crystal; space group; case; method; remark; result; observed
Pb2Si6C7Ge; P3m1; -3.6% biaxial strain in the (0001) plane; rev-vdW-DF2; doubtful; "lattice constant c 24.78 Å; (0001) out-of-plane strain 0.240 %"; -
Al3AsP2; No. 44; uniaxially strained by +1% along [001]; PBEsol; without LO-TO splitting; highest phonon wavenumber at q = 0 (without LO–TO splitting) 429 1/cm; -
ordered Ge0.5Si0.5O2; No. 65; uniaxially strained by +2% along [100]; GW (G0W0@PBE); -; calculated direct gap Eg,dir 4.934 eV; -
CdCu5; No. 191; -; LDA; -; calculated energy gap 0.0 eV; -
In2LiPt; No. 225; -; PET-MAD-S 1.6 (machine-learned potential); -; cell volume per atom 17 A^3/atom; -
W2Mo3N5; P-6m2; +2.4% uniaxial strain along [0001], other dimensions held; PBE; -; calculated energy gap 0.0 eV; -
CuAu-ordered GaSb0.5As0.5; -; (100)-plane biaxial strain: +2.25%; r²SCAN; without LO-TO splitting; highest phonon wavenumber at q = 0 (without LO–TO splitting) 235 1/cm; -
MoReS2Se2; -; isolated sheet; WC; -; WF 4.2 eV; -
Sb2STe2; R3m; -; PBE+D3; -; cell volume per atom 30 A^3/atom; -
ordered Ba0.5Ca0.5HfO3; No. 123; -; SCAN; doubtful: it includes the strain energy of another functional's geometry; formation energy from the elements -3.7 eV atom⁻¹; -
Hf3S4Se2; No. 164; (0001)-plane biaxial strain: +0.5%; PBE+D3(BJ); -; cell volume per atom 23 A^3/atom; -
Cd2F6Sr; No. 164; -; HSE06@PBE; -; calculated energy gap 5.8 eV; -
Mg3PbS4; No. 160; -; PET-OMAD-S (machine-learned potential); -; cell volume per atom 25 A^3/atom; -
Ba2O6RuSn; No. 123; -; SevenNet-0 (machine-learned potential); -; softest optical mode frequency at q = 0 (negative if unstable) 81.91 1/cm; -
NaO2STa; No. 123; (110)-plane biaxial strain: +2%; r²SCAN; doubtful; reciprocal of the direction-averaged inverse hole effective mass 0.511 m0; -
GeC; I-4m2; -; PBE; doubtful; density of states N(E) averaged over approximately EF ± 0.2 eV 0.165 states/eV per atom; -
dicobalt silicide (Co2Si); No. 189; using the Pt2Si cell parameters; PBEsol; -; calculated energy gap 0.0 eV; unstrained Co2Si (Pnma): band gap 0 eV (metallic, no gap)
Ag2SnCSiO7; P21/m; -; SevenNet-0 (machine-learned potential); -; softest optical mode frequency at q = 0 (negative if unstable) 21.38 1/cm; -
Cs3BrI2; I4/mmm; -; PBE; -; electron effective mass m* 0.36 m0; -
Ti2NbN3; P-3m1; -; PBE; -; formation energy from the elements -1.5 eV atom⁻¹; -
AsO7SbSi; No. 173; -; PBE; -; calculated direct gap Eg,dir 2.106 eV; -
ordered Hf0.5Zr0.5O2; No. 7; (001)-plane biaxial strain: +0.8%; r²SCAN; -; cell volume per atom 11 A^3/atom; -
In2PAs; P-4m2; -; PBEsol; doubtful: the gap is so narrow that the bands may be crossed or inverted; calculated energy gap 0.1 eV; -
alpha-lithium aluminate; -; -; PBEsol+D3(BJ); without LO-TO splitting; highest phonon wavenumber at q = 0 (without LO–TO splitting) 730 1/cm; -